First-principles data

Crystal; Symmetry; Functional; Remark; ΔHf [eV per atom]
Ru2Si; P-62m; GGA-PBEsol; -; -0.3
BaPtH4; Immm; r²SCAN; -; -0.7
CdBe4S2Se3; R3m; r²SCAN; -; -0.9
Nb5C2N3; P-6m2; OFR2; -; -1.0
Ru3Ni2; Cmmm; optB86b-vdW; doubtful: it includes the strain energy of another functional's geometry; 0.2
KGaGeSe2S2; C2; PET-OMAD-S+D3(BJ) (machine-learned potential); -; -0.7
Pd2Ga2Al; P-3m1; LDA; -; -0.7
CdHgS2; P3m1; r²SCAN; -; -0.5
Mo2Ru3RhSi2; I4mm; r2SCAN+SOC; -; -0.4
Gd5ScTeO12; P1; r²SCAN; -; -3.3
LaAgGa2; R-3m; AM05; -; -0.5
InCu2Bi; Pmmn; PET-OMat-S (machine-learned potential); -; 0.1
MnSi2; I4/mcm; GGA-PBEsol; -; -0.4
Ba5P4; Cmce; r²SCAN; -; -1.3
SrRuZnH6; R3m; PET-OMat-S+D3(BJ) (machine-learned potential); -; -0.3
Al4S4IClBr2; P1; rVV10; -; -1.3